{"compound": "(101)-oriented alpha-cristobalite SiO2 with 4.9 Q3 Si-OH surface sites per nm²", "system": "band of the O-H stretch of OH bonded to Si (one mode per cell) at the reacting site after the step Sn-O-H* + HfCl4 → Sn-O-HfCl3* + HCl (earlier: SnCl4 binds at O-H and loses Cl as HCl, then H2O replaces the grafted group's Cl with OH, releasing HCl (three times)), simulation cell of 1.6 nm²", "method": "r²SCAN+rVV10", "remark": "the product may have lower forms", "mean length of the stretching bonds [Å]": 0.962, "Cartesian force constant between the bond's two atoms (along the bond) [eV/Å²]": 49.9}